At the PBE+D3(BJ) level, SnVZr2Se8 (space group P-3m1, trigonal) shows a volume of 23.3 Å³/atom.
According to PBE, Mn2LiTe4 (space group Fd-3m, cubic) (↑↓↑↓ spin stacking of (001) planes) has a volume of 26.7 Å³/atom.